Simulation summary

Compound & Symmetry & Case & Functional & Remark & Result \\
\hline
H$_3$O⁺-assisted cleavage of the Si–O bond by HF in water for the Si(OH)$_3$-OSi(OH)F$_2$ cluster model of SiO$_2$ & - & associative alternative to the most favorable pathway found, 1 M etchant as a preformed complex, 3 added explicit waters & ωB97M-V/SMD//B3LYP-D4 & this method missed its lab check & Gibbs energy barrier at 25 °C (largest rise from the reactants or any minimum reached first) 60.9 kJ/mol \\
gas-phase ion-pair formation e⁻ + SiMe(NH2)3 → SiMe(NH2)2⁺ + NH2⁻ + e⁻ & - & - & B2GP-PLYP-D3(BJ)//ωB97X-D3(BJ) & not checked against measurements & thermochemical threshold energy at 0 K 9.43 eV \\
gas-phase dissociative ionization e⁻ + HNEtMe → NHEt + CH3⁺ + 2 e⁻ & - & parent molecule: ethylmethylamine & B2GP-PLYP-D3(BJ)//ωB97X-D3(BJ) & this method's mean absolute error is over its lab check's limit & thermochemical threshold energy at 0 K 13.10 eV \\
bare Ru(0001) surface & - & reaction Ru(EtCp)2 → C14H17Ru* + H* (by C-H scission; Ru(EtCp)2 = bis(ethylcyclopentadienyl)ruthenium) at a full inhibitor layer of methanesulfonic acid (bound by MeSO3H → CH3SO3* + ½ H2; 5.7 per nm²), less one molecule per cell,, 1.57 nm² supercell & r²SCAN+rVV10 & not checked against measurements & transition-state energy (relative to the separated reactants) 0.68 eV; activation barrier (from the adsorbed state) 1.54 eV; shift of the transition-state energy by the inhibitor (inhibited less uninhibited surface, each at its best site) 2.97 eV; reaction energy (from the separated reactants to the adsorbed products) 0.62 eV \\
the transition state of the gas-phase oxidative addition Pt(CH3)2(cod) + CH4 → PtH(CH3)3(cod) & - & singlet path; cod: 1,5-cyclooctadiene & ωB97X-D3(BJ) & - & magnitude of the imaginary frequency 938 cm-1; total Hirshfeld charge on the first reactant's atoms 0.05 e \\
solid SnCl2 & - & chain structure, space group Pnma, 4 formula units per primitive cell & r²SCAN+rVV10//rev-vdW-DF2 & the same calculation in rev-vdW-DF2 missed its lab check on differences between like compounds; melting and decomposition are ignored; the crystal's vibrations may need more k-points & log10 of the vapor pressure in Pa (25 °C) -9.1; log10 of the vapor pressure in Pa (250 °C) 0.8; log10 of the vapor pressure in Pa (300 °C) 2.0; log10 of the vapor pressure in Pa (350 °C) 3.0; sublimation temperature at a vapor pressure of 1 Torr 579 K \\
a-InGaZnO$_4$ obtained at a quenching rate of 3 K ps⁻¹ & - & O atom (bonded to 3 In; 3.06 Å from the defect) at interstitial H (charge -1; as H on metal; nearest metals In at 1.9 Å, Zn at 1.9 Å, Zn at 2.5 Å, In at 3.2 Å and In at 3.3 Å) & HSE06 on r²SCAN geometries & such values missed their lab check; a learned potential made the glass; usually not the lowest form at this charge; includes a lasting rearrangement of the glass & quadrupole coupling C_Q of ¹⁷O 6.22 MHz \\
Te + Re system (two neutral atoms in free space) & - & different orbitals for different spins, lowest state found & scalar-relativistic Hartree-Fock & unlike r2SCAN's & net number of unpaired spins (1.6 Å apart) 5; net number of unpaired spins (1.8 Å apart) 5 \\
the aqueous cleavage of the Si-N bond of Si(NHSiH3)2(OH)-NHSiH3 (a cluster model of silicon nitride) by H3PO4 with H3O⁺ & - & 3 further explicit waters, etchant at 1 mol/L, its parts already together, a second alternative to the lowest path found, associative path & LC-ωPBE-D3(BJ)/SMD//B3LYP-D4 & this method missed its lab check; ωB97M-V's Si-N barriers are far below those from measured etch rates & Gibbs energy barrier at 25 °C (largest rise from the reactants or any minimum reached first) 39.0 kJ/mol \\
Ti substituting for Ru at the metastable form of the coincidence interface of RuAl(110) with O-terminated α-quartz SiO2(0001) & - & substituting on the most open Ru site, one solute atom per 1.26 nm², matched at 10:6 surface cells, rotated by 0°, SiO2 strained by 1.1% and -1% & r2SCAN & not checked against measurements; an idealized interface, with no sites tried inside the SiO2; the partner has distorted; the clean interface may be only metastable; the host has moments that may be an artifact; the interface was relaxed in a higher electronic state & segregation energy from a substitutional site in bulk RuAl (negative if bound) -2.98 eV \\
bare α-quartz SiO2(0001), closed by siloxane bridges & - & band of the rock of CH3 bonded to C (mixed with the C-C stretch of CH3 bonded to C; the highest in wavenumber of 4 such; 4 modes per cell) at the reacting site after the step Hf(NEtMe)4 → Hf(NEtMe)3* + NEtMe*, 1.4 nm² cell & r²SCAN+rVV10 & the product may have lower forms & share of the named motion in the band 42 % \\
Hf3P2 & Pnma & r2SCAN structure, axes b < c < a & PBEsol & - & ballistic conductance per area (across the (001) plane) 0.289 ×10¹⁵ S/m²; ballistic conductance per area (across the (100) plane) 0.263 ×10¹⁵ S/m²; ballistic conductance per area (across the (010) plane) 0.254 ×10¹⁵ S/m²; ballistic conductance per area (across the (110) plane) 0.256 ×10¹⁵ S/m²; ballistic conductance per area (across the (101) plane) 0.282 ×10¹⁵ S/m²; ballistic conductance per area (across the (011) plane) 0.262 ×10¹⁵ S/m² \\
bare AlN(10-10) & - & recoil ejection of N from the surface, kick along the outward normal to the N atom, which has 3 N-Al bonds to the surface and is outermost, 0.93 nm² cell at 0 K & r2SCAN & not checked against measurements & frozen-atom removal energy (to take neutral N far away with every atom frozen) 8.98 eV \\
wurtzite GaN with In on 8.33% of the cation sites & - & (0001) film at -1% biaxial strain, one quasi-random Ga44In4N48 cell & r²SCAN+rVV10 & not checked against measurements & static permittivity perpendicular to c (at fixed strain) 9.55; static permittivity along c (at fixed strain) 10.74 \\
SiHI$_2$ on the Si-terminated (021) facet of TiSi$_2$ in the C49 structure (axis convention a < c < b) & - & - & RPBE//rev-vdW-DF2 & the same calculation in rev-vdW-DF2 missed its lab check; the surface itself rearranges; some starts fell apart, so it may be short-lived & formation energy (against HI(g), SiH4(g) and H2(g)) -1.15 eV \\
beta-gallium(III) oxide & C2/m & Fe at the Ga position (Fe$_{Ga}$), charge 0, spin 5/2, on the Ga site with 6 O at a mean 2.00 Å, about Cs symmetry, nucleus: Ga with 4 O at 1.83 to 1.86 Å, 3.34 Å from the atom with the most spin, mean of 2 alike & r²SCAN on HSE06 geometries & the isotropic part lacks core polarization; in a test radical the isotropic part was over 25% off the all-electron value & isotropic ⁶⁹Ga hyperfine coupling a 5.17 MHz; axial ⁶⁹Ga hyperfine coupling b (A∥ = a + 2b) 0.75 MHz \\